Computed values

* clean Si(100) surface with the p(2×2) buckled-dimer reconstruction, one impact of a neutral 50 eV Kr atom, incidence along the surface normal, lateral distance 1.79 Å to an Si atom at the top and 0.84 Å to an Si atom 1.4 Å below the top, slab temperature 0 K: r2SCAN molecular dynamics (remark: not checked against measurements; one trajectory, not a mean) final translational energy E_f of scattered Kr 1.39 eV, E_f/Ei of the scattered Kr 2.8 %, θ_out of reflected Kr w.r.t. the surface normal 29 deg, deflection angle of the reflected Kr from its incoming direction 151 deg